Calculated properties

We ran PBEsol on O at the asymmetric 61.9° grain boundary (1 -5 5)/(-7 -1 1) (Σ17) in fluorite CoSi2 (lowest arrangement found, 3.96 solute atoms per nm²) (remark: not checked against measurements; the solute changed the boundary's structure; a lower structure may exist) and found that its mean E_seg per solute atom (vs. most stable site in bulk CoSi2, negative = bound) is -1.74 eV.